Computed values

Compound & Space group & System & Method & Remark & Result \\
\hline
orthorhombic germanium disulfide & Fdd2 & - & PET-OMAD-S (machine-learned potential) & doubtful: it includes the strain energy of another functional's geometry & energy relative to the P42/nmc phase -34.87 meV per atom \\
BiSbTe$_3$ & - & 2D sheet, biaxial strain ε$_∥$ = -1.5% & DFT (PBEsol) & - & orientationally averaged effective hole mass (harmonic average) 0.235 m0; strain energy per atom 3.502 meV per atom; avg. in-plane σ$_{2D}$ (tension > 0) -1.187 N/m \\